Relaxed structures from a DFT study of a free-standing (111) film of 5 cation layers cut from polar orthorhombic (Pca21) HfO2; polar axis c, 1×2 cell, with 3 × (OH⁻ added on the positive face and H⁺ added on the negative face) per 90 Å² cell

They can include metastable forms, forms that only their symmetry keeps from distorting, and reference structures, such as a clean host or a free molecule. Many lattices were held, and may come from another functional. Learned potentials proposed many of the starting structures, and made any amorphous part.

A film (6 H, 40 Hf and 83 O atoms), relaxed in r2SCAN+rVV10:
129
Lattice="7.1084 0 0 7.0753 12.638 0 0 0 29.8" pbc="T T F"
H 7.49 2.907 7.021
H 5.631 5.397 7.287
H 8.968 10.403 7.309
O 8.117 3.2 7.687
O 5.657 4.589 7.821
O 8.985 11.134 7.938
O 4.334 6.712 8.148
O 12.268 11.862 8.096
O 8.858 5.798 8.151
O 7.18 8.993 8.288
O 3.778 2.663 8.37
O 7.342 0.688 8.545
Hf 3.63 4.884 8.808
O 10.412 9.008 8.899
Hf 7.006 11.253 8.913
Hf 8.79 7.686 9.045
Hf 1.902 1.841 9.057
Hf 7.33 4.654 9.135
Hf 5.414 8.081 9.061
Hf 5.281 1.412 9.188
Hf 10.801 11.023 9.165
O 3.315 0.362 9.556
O 6.909 6.668 9.578
O 6.404 2.931 9.863
O 9.138 3.741 9.921
O 12.609 10.06 9.934
O 4.699 5.055 10.444
O 9.641 6.525 10.425
O 8.129 11.389 10.53
O 5.765 0.037 10.602
O 8.037 8.539 10.928
O 1.57 1.402 11.054
O 4.281 2.202 11.066
O 5.145 7.746 11.054
O 7.311 4.758 11.329
O 10.639 10.916 11.274
Hf 3.47 0.471 11.792
Hf 5.404 3.713 11.815
Hf 7.046 6.811 11.776
Hf 8.795 3.342 12.024
Hf 12.267 9.67 12.043
Hf 8.795 10.061 11.999
Hf 7.141 0.19 12.084
Hf 10.73 6.493 12.079
O 3.245 4.519 12.486
O 6.753 10.819 12.542
O 6.933 2.276 12.572
O 10.456 8.601 12.589
O 5.547 5.711 12.834
O 9.053 12.04 12.895
O 8.635 6.65 13.007
O 5.029 0.316 13.074
O 2.707 1.948 13.239
O 6.309 8.305 13.194
O 8.047 4.065 13.945
O 5.144 3.342 13.958
O 8.664 9.674 14.041
O 11.555 10.385 13.957
O 7.225 0.299 14.319
O 10.793 6.622 14.33
Hf 6.977 2.422 14.683
Hf 10.514 8.728 14.716
Hf 8.901 5.678 14.8
Hf 12.425 11.994 14.838
Hf 5.224 5.285 14.872
Hf 8.749 11.641 14.935
Hf 3.585 2.207 15.004
Hf 7.095 8.515 15.036
O 6.884 6.443 15.176
O 3.334 0.132 15.252
O 3.361 4.26 15.523
O 6.878 10.583 15.553
O 5.455 1.385 15.76
O 8.981 7.703 15.76
O 1.556 2.202 15.86
O 5.091 8.513 15.874
O 6.338 3.956 16.109
O 9.878 10.284 16.143
O 8.696 5.379 16.94
O 4.589 5.994 16.883
O 8.081 12.325 16.901
O 12.234 11.701 16.98
O 3.653 2.291 17.281
O 7.18 8.604 17.282
Hf 3.421 4.436 17.616
Hf 6.95 10.739 17.64
Hf 1.772 1.356 17.713
Hf 5.313 7.643 17.762
Hf 5.197 1.007 17.868
Hf 7.104 4.238 17.918
Hf 8.728 7.314 17.88
Hf 10.644 10.547 17.941
O 6.895 2.111 18.062
O 10.424 8.44 18.076
O 6.893 6.253 18.498
O 10.401 12.586 18.48
O 8.959 3.399 18.637
O 12.495 9.718 18.657
O 5.118 4.09 18.755
O 8.664 10.455 18.793
O 9.941 5.969 19.058
O 13.471 12.283 19.095
O 8.041 8.05 19.848
O 1.569 1.097 19.857
O 4.577 1.64 19.894
O 5.106 7.396 19.862
O 7.191 4.32 20.211
O 10.765 10.696 20.286
Hf 3.334 0.12 20.596
Hf 5.294 3.448 20.643
Hf 8.677 2.981 20.674
Hf 6.957 6.399 20.687
Hf 12.21 9.234 20.681
Hf 8.804 9.753 20.663
Hf 7.041 0.007 20.9
Hf 10.502 6.263 20.929
O 3.28 4.009 21.022
O 6.756 10.393 21.119
O 6.837 2.084 21.402
O 10.354 8.436 21.391
O 5.254 5.401 21.485
O 8.773 11.761 21.477
O 8.659 6.1 21.692
O 12.174 12.529 21.889
O 2.633 1.621 22.029
O 6.185 7.931 22.051
H 12.12 11.82 22.538
H 3.21 1.981 22.706
H 6.719 8.254 22.779

A film (6 H, 40 Hf and 83 O atoms), relaxed in r2SCAN+rVV10:
129
Lattice="7.1084 0 0 7.0753 12.638 0 0 0 29.8" pbc="T T F"
H 7.455 2.897 7.005
H 5.6 5.377 7.26
H 8.929 10.402 7.289
O 8.083 3.193 7.668
O 5.621 4.576 7.804
O 8.948 11.124 7.927
O 8.818 5.789 8.134
O 4.299 6.702 8.13
O 12.227 11.849 8.081
O 7.143 8.977 8.277
O 3.741 2.65 8.353
O 7.309 0.679 8.517
Hf 3.593 4.879 8.793
O 10.374 8.995 8.893
Hf 6.967 11.251 8.904
Hf 1.866 1.831 9.038
Hf 8.751 7.676 9.032
Hf 5.377 8.069 9.048
Hf 7.293 4.643 9.12
Hf 5.245 1.401 9.17
Hf 10.762 11.01 9.153
O 3.281 0.351 9.546
O 6.873 6.655 9.568
O 6.372 2.918 9.844
O 9.102 3.73 9.905
O 12.572 10.047 9.92
O 4.669 5.04 10.426
O 9.612 6.508 10.405
O 8.106 11.374 10.513
O 5.754 0.016 10.569
O 8.004 8.523 10.917
O 1.532 1.392 11.036
O 4.257 2.181 11.049
O 5.11 7.733 11.041
O 7.274 4.744 11.316
O 10.608 10.906 11.263
Hf 3.428 0.458 11.776
Hf 5.367 3.699 11.799
Hf 7.009 6.797 11.763
Hf 8.757 3.331 12.007
Hf 12.233 9.656 12.027
Hf 8.762 10.046 11.984
Hf 7.107 0.176 12.067
Hf 10.695 6.479 12.064
O 3.213 4.501 12.465
O 6.721 10.804 12.523
O 6.897 2.262 12.557
O 10.422 8.587 12.575
O 5.51 5.698 12.82
O 9.015 12.027 12.88
O 4.996 0.296 13.047
O 8.602 6.632 12.991
O 2.672 1.935 13.219
O 6.274 8.29 13.181
O 5.108 3.33 13.944
O 8.013 4.052 13.93
O 11.522 10.369 13.943
O 8.629 9.66 14.025
O 7.187 0.286 14.304
O 10.758 6.608 14.317
Hf 6.941 2.41 14.667
Hf 10.478 8.715 14.702
Hf 8.865 5.665 14.788
Hf 12.389 11.981 14.817
Hf 5.189 5.272 14.859
Hf 8.713 11.628 14.92
Hf 3.547 2.198 14.985
Hf 7.06 8.501 15.022
O 3.298 0.122 15.231
O 6.849 6.429 15.162
O 3.325 4.251 15.51
O 6.844 10.567 15.537
O 5.416 1.374 15.739
O 8.945 7.69 15.744
O 1.518 2.189 15.84
O 5.056 8.499 15.862
O 6.304 3.942 16.098
O 9.84 10.271 16.124
O 8.659 5.364 16.929
O 4.56 5.978 16.871
O 8.042 12.314 16.886
O 12.198 11.686 16.953
O 3.615 2.286 17.258
O 7.145 8.588 17.271
Hf 3.387 4.425 17.607
Hf 6.914 10.724 17.624
Hf 1.737 1.344 17.692
Hf 5.157 0.999 17.84
Hf 5.278 7.63 17.753
Hf 7.065 4.22 17.909
Hf 8.695 7.299 17.867
Hf 10.616 10.532 17.919
O 6.856 2.095 18.047
O 10.39 8.427 18.055
O 10.37 12.576 18.449
O 6.863 6.233 18.5
O 8.919 3.382 18.626
O 12.461 9.704 18.641
O 5.088 4.085 18.75
O 8.635 10.455 18.777
O 9.917 5.964 19.037
O 13.408 12.27 19.069
O 1.529 1.068 19.83
O 8.03 8.031 19.832
O 4.505 1.66 19.862
O 5.082 7.4 19.855
O 7.157 4.28 20.226
O 10.741 10.686 20.25
Hf 3.317 0.093 20.561
Hf 5.239 3.434 20.64
Hf 8.785 9.737 20.642
Hf 8.65 2.95 20.663
Hf 6.925 6.385 20.679
Hf 12.186 9.235 20.68
Hf 10.466 6.258 20.911
Hf 14.092 12.591 20.865
O 3.234 4.008 20.966
O 6.761 10.383 21.043
O 6.813 2.024 21.434
O 10.329 8.428 21.377
O 5.213 5.393 21.471
O 8.769 11.765 21.499
O 8.626 6.093 21.681
O 12.157 12.477 21.861
O 2.741 1.633 22.039
O 6.172 7.932 22.034
H 5.038 0.592 22.464
H 2.273 1.201 22.761
H 6.677 8.223 22.795
